Calculated properties

Be2 S24 Zn23 [P1]
functional: r2SCAN meta-GGA
incompressibility: 76 GPa

Al1 P1 Se4 Si1 Zn2 [C222_1]
functional: r2SCAN meta-GGA
incompressibility: 54 GPa

Al4 As5 In1 Te1 Zn1 [Pc]
functional: r2SCAN meta-GGA
incompressibility: 67 GPa

Ca6 Mn5 O18 Ti1 [P2_1/c]
functional: r2SCAN+U
incompressibility: 193 GPa

C9 F2 K1 Sc4 Zr6 [R-3m]
functional: r2SCAN+rVV10
incompressibility: 158 GPa

C1 Fe3 Pt1 [Pm-3m]
functional: r2SCAN meta-GGA
incompressibility: 210 GPa

Mg12Zn3TcTe16 [I-43m]
functional: r2SCAN meta-GGA
incompressibility: 40 GPa

N5 Ta4 [I4/m]
functional: r2SCAN meta-GGA
incompressibility: 313 GPa

Zn2GeTe4 [I-4]
functional: r2SCAN+rVV10
incompressibility: 38 GPa

F1 H1 O1 Zn1 [Cmc2_1]
functional: r2SCAN meta-GGA
incompressibility: 75 GPa

Ba5 Mn5 O48 S12 Tl2 [P2]
functional: r2SCAN+U
incompressibility: 32 GPa

B3 Co1 W1 [Cmcm]
functional: r2SCAN meta-GGA
incompressibility: 335 GPa

Bi1 K3 S3 [P2_13]
functional: r2SCAN meta-GGA
incompressibility: 17 GPa

CsLiUSe3 [Cmcm]
functional: r2SCAN+rVV10
incompressibility: 29 GPa

Al2 Ga3 Sc1 [P-3m1]
functional: r2SCAN meta-GGA
incompressibility: 81 GPa

Al14 Ca13 [C2/m]
functional: r2SCAN meta-GGA
incompressibility: 43 GPa

O5 Tl2 Zr1 [Pnma]
functional: r2SCAN meta-GGA
incompressibility: 127 GPa

Ag1 O12 Pd7 [P2/m]
functional: r2SCAN meta-GGA
incompressibility: 176 GPa

Mg5 Pb1 Pd5 Rh1 [P4/mmm]
functional: r2SCAN meta-GGA
incompressibility: 105 GPa

KSr2Ni2Ir4Si4As2 [I4/mmm]
functional: r2SCAN meta-GGA
incompressibility: 72 GPa

Zr3Ti6SbO20 [P1]
functional: r2SCAN meta-GGA
incompressibility: 174 GPa

Ag3 Ga4 Se8 [P-4]
functional: r2SCAN+rVV10
incompressibility: 49 GPa

O12 P3 Ta1 Ti1 [R-3]
functional: r2SCAN meta-GGA
incompressibility: 81 GPa

Ag2 N5 Ta6 [P-3m1]
functional: DFT-LDA
incompressibility: 276 GPa